First-principles data

- TlCdSbBr6(11-20) (space group P312), film thickness 14.3 Å: HSE06 calculated band gap 3.75 eV